First-principles data

W(110) with a terrace F density of 8.0 per nm², etch step *WF4 + *F → WF5(g) (the W is an adatom, and takes F from the terrace), 1.13 nm² slab cell by r2SCAN+rVV10 -> ZPE(TS) − ZPE(IS) -0.01 eV
one In atom on a substrate-free 1T-PtSe2 single layer with an isolated Se vacancy in the upper atomic plane of Se by r2SCAN+rVV10 (remark: this method missed its lab check; may not be converged; the highest hop lies on one face, not in the crossing) -> ETS − E_free atom for penetration through the sheet -1.44 eV, ETS for penetration vs. bulk In 1.21 eV, transition-state energy of through-layer migration, adatom on the pristine layer as reference 0.29 eV
single adatom of Co at a step of type A (square microfacet) on Ni(111) by transition-state theory on r2SCAN+rVV10 with RPBE's prefactor (remark: this method missed its lab check on barriers) -> hopping rate per path for step descent at 25 °C 840 s⁻¹, hopping rate per path for step descent at 100 °C 68000 s⁻¹, hopping rate per path for step descent at 250 °C 1e+07 s⁻¹, hopping rate per path for step descent at 400 °C 1.6e+08 s⁻¹
SiH3Br* → SiH3* + Br* on the Si-terminated tetragonal MoSi2(112) surface by r2SCAN+rVV10//rev-vdW-DF2 (remark: not checked against measurements) -> ΔrE for separately adsorbed species -1.34 eV
hydroxylated β-Ga2O3(010), with 5.8 terminal OH and 5.8 bridging OH per nm², after replacing 11.6 OH per nm² by F, reaction OH(surface) + 1/2 F2(g) → F(surface) + 1/2 O2(g) + 1/2 H2(g), 1.37 nm² cell by r2SCAN+rVV10 (remark: not checked against measurements; a rebuilt layer, which a real surface needn't reach) -> average reaction energy from zero to this coverage -0.46 eV
gas-phase dissociative electron attachment e⁻ + Si(iPr)3 → Si(iPr)2⁻ + iPr by B2GP-PLYP-D3(BJ)//ωB97X-D3(BJ) (remark: not checked against measurements) -> Eth (thermochemical, 0 K) 1.69 eV
amorphous In-Ga-Zn oxide (In:Ga:Zn = 1:1:2), Ga atom (bonded to 5 O at 1.84 to 2.19 Å), defect-free, quenched sample 3 by r2SCAN with semicore states (remark: such values missed their lab check; a learned potential made the glass) -> nuclear quadrupole coupling constant C_Q of ⁷¹Ga -22.0 MHz
isolated Rh adatom on H-passivated Si(111) with one H per top-layer Si atom by transition-state theory on PBEsol with r2SCAN+rVV10's prefactor (remark: the same calculation in r2SCAN+rVV10 missed its lab check on barriers; it lies within the top layers, so is no ordinary adatom) -> site-to-site jump frequency per path along the easiest direction at 25 °C 8.9e-09 s⁻¹, site-to-site jump frequency per path along the easiest direction at 100 °C 0.00013 s⁻¹, site-to-site jump frequency per path along the easiest direction at 250 °C 7.2 s⁻¹, site-to-site jump frequency per path along the easiest direction at 400 °C 3100 s⁻¹
2H-MoTe2 (monolayer, free-standing), defect: O2_Te by HSE06 (remark: such sites, shapes and spins missed their lab check) -> total magnetic moment (spin only) in charge state +1 1 μ_B, total magnetic moment (spin only) in charge state 0 0.0 μ_B
Te-substituted InAs (F-43m, As-site dopant fraction 6.25%, dopant concentration 1.1×10²¹ cm⁻³), ordered array of charge-neutral dopants, undoped lattice constants from r2SCAN+rVV10 by r2SCAN (remark: not checked against measurements; rough, as the carriers share unlike valleys) -> average relative lattice constant change expected on relaxing the supercell 0.853 %, doping-induced linear strain coefficient β (ε = βN) 7.67 Å³, calculated energy gap change attributable purely to doping-induced lattice strain -0.141 eV
otherwise clean Si0.5Ge0.5(001)-2×1 with its in-plane lattice constant fixed to that of Si (strain −2.0%), reaction Cl* + H* → HCl(g) (recombinative desorption) at the two atoms of one dimer (Ge-Cl and Ge-H), in-plane supercell area 2.36 nm² by rev-vdW-DF2//r2SCAN+rVV10 (remark: not checked against measurements; one random arrangement of the alloy; the reference surface relaxed to a lower form) -> reaction energy with products at infinite separation 1.52 eV, reaction energy ΔE before by-product desorption, products adsorbed 1.37 eV, desorption energy of the gaseous product 0.15 eV
non-crystalline In–Ga–Zn oxide with [In]:[Ga]:[Zn] = 2:1:1, In atom (neighbours O at 2.19, 2.20, 2.21, 2.21, 2.23 and 2.29 Å; nearest metal Zn at 3.25 Å; 3.28 Å from the defect) at interstitial H (charge 0; as H on metal; nearest metals Zn at 1.8 Å, Zn at 1.9 Å, In at 2.0 Å, Zn at 2.4 Å and Ga at 3.2 Å) by r2SCAN (remark: a learned potential made the glass; this form is never the stable one in HSE06) -> local s spin magnetization inside the PAW sphere -0.001 electrons, p-orbital spin population in the atom's PAW sphere -0.001 electrons, nd↑ − nd↓ in the atom's PAW sphere 0.001 electrons